RuB4 (ruthenium tetraboride) (P4_2/nmc), (001) slab / DFT (r2SCAN) / surface energy σ: 1.9 J m⁻²
LiLa3TiO7 (P21), (011) surface / DFT (r2SCAN) / surface energy σ: 0.9 J m⁻²
PtPdMn (118) (I4/mmm) / DFT (r2SCAN) / surface energy σ: 1.7 J m⁻²
Mn3Fe (P4/mmm), (311) surface / DFT (r2SCAN) / surface energy σ: 2.2 J m⁻²
ZnNiSc4 (111) (F-43m), NM calculation / DFT (r2SCAN) / surface energy σ: 1.3 J m⁻²
InCdMgCuSe4 (103) (I-4) / r2SCAN+rVV10 / surface energy σ: 0.6 J m⁻²
NbRuLi2O6 (111) (P2/c) / DFT (r2SCAN) (remark: perhaps lowered by a distortion) / surface energy σ: 1.0 J m⁻²
ordered Mg0.25Zn0.75O (100) (Pm-3m) / DFT (r2SCAN) / surface energy σ: 0.9 J m⁻²
ScAl3O6 (R3), (01-12) surface / DFT (r2SCAN) / surface energy σ: 1.7 J m⁻²
CuPt4Fe3 (111) (P4/mmm) / DFT (r2SCAN) / surface energy σ: 2.1 J m⁻²
BaTiS3 (barium titanium sulfide) (Cc), (010) slab / DFT (r2SCAN) / surface energy σ: 0.3 J m⁻²
ReW (331) (Fd-3m) / DFT (r2SCAN) / surface energy σ: 3.4 J m⁻²
BaCl2 (barium chloride) (P-62m), (10-10) slab / r2SCAN+rVV10 / surface energy σ: 0.4 J m⁻²
Tc3WC2 (10-10) (P-6m2) / DFT (r2SCAN) / surface energy σ: 3.2 J m⁻²
SnK2Te3 (111) (C2/m) / DFT (r2SCAN) / surface energy σ: 0.1 J m⁻²
V7Mg3Si5O20 (100) (C2/m) / r2SCAN+U (remark: may be polar) / surface energy σ: 2.1 J m⁻²
WHfO4 (010) (P2_1/c) / DFT (r2SCAN) / surface energy σ: 1.7 J m⁻²
Ru2Fe3Nb2Ti3Sb5 (051) (Imm2) / DFT (PBEsol) / surface energy σ: 1.8 J m⁻²
Tc2Li4ON4 (201) (Pmma) / DFT (r2SCAN) / surface energy σ: 1.5 J m⁻²
AlP3O6F6 (11-20) (R-3c) / r2SCAN+rVV10 / surface energy σ: 0.0 J m⁻²
chalcopyrite cadmium silicon arsenide (102) (I-42d) / DFT (r2SCAN) / surface energy σ: 0.7 J m⁻²
FeBi2O5 (011) (P1) / DFT (r2SCAN) (remark: perhaps lowered by a distortion) / surface energy σ: 0.5 J m⁻²
SiI3 (hexaiododisilane) (R-3), (0001) slab / DFT (r2SCAN) / surface energy σ: 0.0 J m⁻²
Ag3Sn2Ge3P6 (I-43m), (110) surface / DFT (r2SCAN) / surface energy σ: 0.9 J m⁻²